First-principles data

crystal & space group & system & theory & result \\
\hline
La$_{2}$SnS$_{5}$ & Pbam & - & DFT-r2SCAN & energy above hull 0.0 meV/atom; cohesive energy 5.02 eV/atom; density 5.07 g/cm³; formation energy with spin-orbit coupling -1.782 eV/atom \\
Rh$_{2}$Ga$_{9}$ & Pc & - & DFT-PBEsol & superconducting temperature at other mu star (0.10) 1.7 K; superconducting temperature at other mu star (0.16) 0.58 K \\
monoclinic Sm$_{2}$O$_{3}$ & - & - & DFT-r2SCAN & vibrational free energy (50 K) 53 meV/atom; vibrational free energy (100 K) 50 meV/atom; vibrational free energy (200 K) 38 meV/atom; vibrational free energy (298 K) 17 meV/atom; vibrational free energy (600 K) -86 meV/atom; vibrational free energy (1000 K) -280 meV/atom \\
InP$_{3}$O$_{9}$ & Cc & absolute temperature 300 K & DFT-r2SCAN & cubic forces at classical thermal displacements percent of harmonic 13; four phonon percent of heat carrying phonons scattering 37; tunnelling percent of conductivity 26 \\